amorphous InGaZnO4 (a-InGaZnO4), O atom (bonded to 2 In and 2 Zn; 2.77 Å from the defect) at interstitial H (charge -1; as H on metal; nearest metals Zn at 1.6 Å, Ga at 1.9 Å, Zn at 2.7 Å, Zn at 3.0 Å and Zn at 3.6 Å) | LAK on r²SCAN geometries (remark: such values missed their lab check; a learned potential made the glass; usually not the lowest form at this charge) | oxygen-17 quadrupolar coupling C_Q: -2.30 MHz